Within HISS, a near-interfacial C_i defect in the SiO<sub>2</sub>-on-4H-SiC(11-20) structure (0.7 Å into 4H-SiC from interface 2, configuration with 1 C + 3 Si neighbours in the +2 state and 1 C + 3 Si in the -2 state) (remark: one site in one model; shallow levels aren't counted; includes a wider rearrangement of the stack; the defect moves or rebonds away from this site; its depth differs with its charge) is found to have a most stable defect charge state at the valence-band edge of 4H-SiC of 2 e and a lowest-formation-energy charge state at the 4H-SiC conduction band minimum of -2 e.